Computed values

bare Ru(0001) surface, I atom (bonded to H, and to Ru of the surface) of intact adsorbed HI, adsorbed at an areal density of 0.99/nm² by PBEsol ΔSCF on r2SCAN+rVV10 geometries (remark: not checked against measurements; at best metastable, as a reacted form is lower) → core-level I 3d5/2 binding-energy shift (relative to I bonded to H in gaseous HI, after adding the adsorbate-free surface's work function) -1.75 eV
clean (0001)-oriented α-Al2O3 surface, I atom (bonded to Al of the surface) of reacted HfI4 (split into HfI3 (on Al and O) and I (on Al)), adsorbed at an areal density of 0.73/nm² by PBEsol ΔSCF on r2SCAN+rVV10 geometries (remark: not checked against measurements; other products may be lower) → core-level I 3d5/2 binding-energy shift (relative to I bonded to Hf in gaseous HfI4) -2.61 eV
SiO2 (amorphous, 4.1 surface OH per nm²), I atom (bonded to Ti; accepting an H bond from O; one of 2 alike) of intact adsorbed TiI4, adsorbed at an areal density of 0.69/nm² by PBEsol ΔSCF on r2SCAN+rVV10 geometries (remark: not checked against measurements; one small patch, and a learned potential made the glass; the surface is metastable, as it has a lower form) → core-level I 3d5/2 binding-energy shift (relative to I bonded to Ti in gaseous titanium tetraiodide) -1.42 eV